DFT results

## zinc-blende MgSe, +2.4% biaxial strain in the (001) plane
HSE06 results
calculated electronic band gap: 3.47 eV
experiment: unstrained MgSe (zinc blende, F-43m): band gap = 4.05 eV (300 K)

## orthorhombic RbO2Cl in Cmcm, +1% biaxial strain in the (001) plane
LDA results
V/N: 18.0 Å³/atom